SnPbW2S8 (P1, #1) by optB88-vdW (remark: doubtful: it includes the strain energy of another functional's geometry) → enthalpy of mixing ΔH_mix from the Cm end members SnWS4 and PbWS4 6.803 meV per atom